First-principles data

[r²SCAN+D3(BJ)] Pd2S3 [Pmmn], sheet, 2 layers: IP = 5.1 eV
[DFT-HSE06] monoclinic HfTa₃V₄C₈ [Pm], neutral C-site vacancy (site 7 of 8), 32 atoms/cell: DOS near EF (about ±0.4 eV) = 0.330 states/eV per atom
[DFT-PBEsol] anti-ReO3-type trisodium nitride, N-site O, 1 in every 8 substituted: DOS near EF (about ±0.4 eV) = 0.224 states/eV per atom
[DFT-PBEsol] monoclinic LaInZnSe₃ [P2₁/m]: formation energy = -1.0 eV per atom